DFT results

1. Tc + Au system (two neutral atoms in free space), pair energy minus the sum of the isolated-atom energies, lowest state found: scalar-relativistic r²SCAN (remark: not checked against measurements; r2SCAN's free Tc atom has a configuration that isn't the lowest in CCSD(T)) interaction energy at a separation of 1.8 Å 5.156 eV, interaction energy at a separation of 2 Å 0.091 eV, interaction energy at a separation of 2.2 Å -2.048 eV
2. amorphous InGaZnO4 with a low mass density of 5.24 g cm⁻³, Ga atom (with a share of the trapped electrons; neighbours O at 1.92, 2.01 and 2.09 Å; nearest metal Zn at 2.44 Å; 1.55 Å from the defect) at an O vacancy (charge 0; the missing O was bonded to 2 Ga and 1 Zn; nearest metals Zn at 1.5 Å, Ga at 1.5 Å, Ga at 2.6 Å, In at 3.3 Å and In at 3.8 Å): r2SCAN meta-GGA (remark: such values missed their lab check; a learned potential made the glass; includes a lasting rearrangement of the glass) nuclear quadrupole coupling constant C_Q of ⁷¹Ga -36.5 MHz, EFG asymmetry parameter η 0.23
3. amorphous SiO2 with 4.1 OH per nm², band of the symmetric C-H stretch of CH3 bonded to Si (3 modes per cell) at the reacting site after the step O-H* + SiMe3Cl → O-SiMe3* + HCl, 1.5 nm² cell: rev-vdW-DF2 (remark: such values missed their lab check in r2SCAN+rVV10; one small patch, and a learned potential made the glass; the product may have lower forms) harmonic band position averaged over modes with intensities as weights 2919 cm^-1
4. amorphous ternary oxide containing indium and zinc in a mole ratio of 1 to 3, Zn atom (bonded to 4 O; 3.48 Å from the defect) at interstitial H (charge -1; as H on metal; nearest metals Zn at 1.7 Å, Zn at 1.7 Å, In at 2.6 Å, Zn at 2.8 Å and Zn at 3.0 Å): LAK on r²SCAN geometries (remark: such values missed their lab check; a learned potential made the glass; usually not the lowest form at this charge; includes a lasting rearrangement of the glass) ⁶⁷Zn quadrupole coupling constant (C_Q) 14.9 MHz
5. gas-phase reaction Ga(OEt) → GaH + MeCHO: transition-state theory on PBE0-D3(BJ) (remark: not checked against measurements; the saddle lies below the separated products) log10 of the HPL rate constant k∞ in s⁻¹ at 200 °C -4.6, log10 of the HPL rate constant k∞ in s⁻¹ at 300 °C -1.3, log10 of the HPL rate constant k∞ in s⁻¹ at 400 °C 1.1
6. Si2Cl6* dissociation to SiCl2SiCl3* + Cl* over the hexagonal MoSi2(10-11) surface with Si termination: rev-vdW-DF2 (remark: not checked against measurements) ΔrE for separately adsorbed species -0.94 eV
7. Zr(NEtMe)4 adsorbed on Si0.5Ge0.5(100)-(2×1), with one H on each dimer atom, 0.41 intact molecules per nm²: r²SCAN+rVV10 (remark: one random arrangement of the alloy) minimum nonbonded Zr(ads)···H(surf) distance 3.40 Å
8. antipolar orthorhombic HfO2 (space group Pbca) with substitutional tantalum at 12.5% of cation sites and charge-compensating vacancies at 3.12% of cation sites, cell and ions relaxed to zero stress, single Hf27Ta4O64 SQS cell: HSE06 on r²SCAN+rVV10 geometries (remark: not checked against measurements) ΔE relative to the polar Pca2_1 phase -15.3 meV per formula unit
9. monoclinic HfO2 in P21/c, No. 14, Co at the Hf position (Co_Hf), charge -2, spin 3/2, about C1 symmetry, nucleus: O with 3 Hf at 2.09 to 2.20 Å and 1 Co at 2.27 Å, 2.27 Å from the atom with the most spin: PBEsol on HSE06 geometries ¹⁷O isotropic hyperfine coupling constant -9.69 MHz, ¹⁷O anisotropic HFCC A_aniso (A∥ = A_iso + 2A_aniso) -3.10 MHz, CQ(¹⁷O) 0.50 MHz, site spin magnetisation (Voronoi-cell integration) 0.047 electrons
10. Ru(0001)-(1×1)-H with H in all fcc hollows, surface Ru atom (bonded to 2 H and 9 Ru, and to Cl of the adsorbate; level with the adsorbate-free surface's top heavy atom; one of 3 alike) beside reacted Cl2 (split into 2 × Cl (on Ru)), 0.99 nm⁻² coverage: r²SCAN+rVV10 (remark: other products may be lower) length of the Ru–H bond 1.89 Å, shortest Ru-Ru bond distance 2.61 Å, longest Ru-Ru bond distance 2.77 Å, length of the Ru-Cl bond to the adsorbed species 2.46 Å
11. InTaS2 in P-6m2, r2SCAN structure: HSE06 + Boltzmann transport with a constant mean free path (remark: the same calculation in r2SCAN missed its lab check; a component's sign depends on the scattering that is assumed; so anisotropic that a polycrystal's value can lie far from the mean) ordinary Hall coefficient for B ∥ a and ωcτ ≪ 1 at 295 K (RH < 0 for electrons) 5.53 ×10⁻¹⁰ m³/C, normal Hall coefficient at 295 K in a weak magnetic field parallel to c (negative for n-type conduction) 2.76 ×10⁻¹⁰ m³/C, ordinary RH at 295 K (low-field limit, directional average, negative if electron-like) 4.61 ×10⁻¹⁰ m³/C
12. B3 AlAs, O interstitial defect (O_i), 1 × 10²⁰ neutral defects per cubic centimeter: PBEsol (partly with r²SCAN force constants) + T-matrix and Boltzmann transport (remark: the same calculation in r2SCAN missed its lab check; from a small supercell, whose images affect the defect strongly; rough, as an atom is too loosely held to be harmonic) relative reduction in κph (300 K) 44 %, excess thermal resistivity at room temperature 11 m K/kW
13. barium-doped Hf0.5Zr0.5O2, monoclinic P21/c polymorph, 3.12% cation-site substitution, 1.56% of O sites vacant as compensation, +3% biaxial strain relative to the polar phase's (111) plane, lowest-energy orientation for this phase, one Zr16Hf15BaO63 SQS cell: r²SCAN+rVV10 (remark: not checked against measurements) shortest edge length of the pseudo-cubic unit cell 4.993 Å, bpc (apc ≤ bpc ≤ cpc) 5.167 Å, longest pseudocubic axis 5.352 Å
14. a-In–Ga–Zn–O with cation ratio In:Ga:Zn = 5:1:6, O atom (bonded to 3 In at 2.14 to 2.21 Å), quenched sample no. 2, free of defects: r²SCAN with semicore states (remark: such values missed their lab check; a learned potential made the glass) ¹⁷O quadrupolar coupling constant C_Q -1.18 MHz
15. Ru(acac)3 adsorbed on hydroxylated monoclinic ZrO2(-111), with 4.5 bridging OH per nm², 0.56 intact molecules per nm²: HSE06-D3//r²SCAN+rVV10 (remark: not checked against measurements; partly dissociated, with a bond stretched by over 18%; a bond of the surface opens) E_slab+ads − E_slab − E_ads,free -2.27 eV
16. elementary step CH2NH2* + * → CHNH2* + H* on tetragonal WSi2(112) with Si termination: harmonic transition-state theory on RPBE//rev-vdW-DF2 (remark: the barrier may be too low, as DFT didn't follow the whole path) log10 of the forward rate coefficient in s⁻¹ at 200 °C 1.8, log10 of the forward rate coefficient in s⁻¹ at 300 °C 3.9, log10 of the forward rate coefficient in s⁻¹ at 400 °C 5.3
17. gas-phase reaction InCl2(OMe) → InHCl2 + HCHO: transition-state theory on CCSD(T)//PBE0-D3(BJ) (remark: not checked against measurements) log10 of the HPL rate constant k∞ in s⁻¹ at 200 °C -3.2, log10 of the HPL rate constant k∞ in s⁻¹ at 300 °C -0.4, log10 of the HPL rate constant k∞ in s⁻¹ at 400 °C 1.6
18. Langmuir–Hinshelwood step H* + Ir(CH3CH(CH2)CH3)F5* → CH3CH(CH3)CH3* + IrF5* on IrAl(110) (Al/Ir-terminated): rev-vdW-DF2 (remark: this method puts whole depositions too far uphill; a bond is so stretched that an adsorbate may be little more than its pieces) ΔrE for separately adsorbed species -0.46 eV
19. a-MoO3 with 4.1 OH/nm² (Mo native oxide model), HfCl4 adsorbed on a full inhibitor layer of 3-hexyne (bound by hexyne + H* → C6H11*; 2.7 per nm²), 1.46 nm² surface unit cell: r²SCAN+rVV10 (remark: not checked against measurements; one patch of a glass that a learned potential made) non-dissociative adsorption energy (negative if bound) -0.99 eV
20. a-In–Ga–Zn–O with cation ratio In:Ga:Zn = 2:3:1, Ga atom (bonded to 4 O; to 5 O without the defect; 2.26 Å from the defect) at an O vacancy (charge +2; the missing O was bonded to 1 In and 2 Ga; nearest metals In at 2.2 Å, Ga at 2.2 Å, Ga at 2.3 Å, In at 3.4 Å and Zn at 3.4 Å): LAK on r²SCAN geometries (remark: such values missed their lab check; a learned potential made the glass) nuclear quadrupole coupling constant C_Q of ⁷¹Ga 17.6 MHz
21. reaction RhO(EtCp)* → RhO* + (EtCp)* on Rh(211): r²SCAN+rVV10//rev-vdW-DF2 (remark: the same calculation in rev-vdW-DF2 missed its lab check; a bond is so stretched that an adsorbate may be little more than its pieces; the saddle has no imaginary mode on a rigid slab; the barrier may be far too high, as the path may not begin at the reactant's lowest pose; the slab's lower magnetic state isn't used) activation energy from the adsorbed reactant 0.33 eV
22. formation of P(O)(OH)2(OGeF3) and Ge(OH)4 from H3PO4 and Ge(OH)3(OGeF3) in aqueous solution, 1 molar in pure water, molecules treated as undissociated, explicit solvent omitted: r²SCAN-D4/SMD//B3LYP-D4 (remark: checked against only a few measurements) ΔG_rxn at 25 °C 15.2 kJ/mol
23. Si(100)-(2×1) passivated with one F per dimer atom (two per dimer), etch step (*Si)2(*SiF)Si• + C2F6(g) → (*Si)2(*SiF)SiF + CF3(CF2)(g) (the dangling bond taking F from C2F6), surface unit cell of 1.18 nm²: r²SCAN+rVV10 (remark: this method missed its lab check on barriers; semilocal DFT tends to lower or remove radicals' barriers) forward activation barrier starting from the adsorbed reactant 1.07 eV, relative energy of the transition state, with the separated reactants as zero 0.73 eV, reverse reaction barrier with the products still adsorbed 1.43 eV, effective activation energy Ea,eff (largest uphill climb from any state to a later one, desorption included) 1.07 eV
24. NbN in Fm-3m, in shear on (001) along [110], other stresses relaxed: GGA-PBEsol (remark: not checked against measurements; in r2SCAN the structure is unstable, or nearly so, even before it's strained; another distortion may set in much earlier; earlier instabilities weren't tested) shear strain (engineering) at peak stress 42 %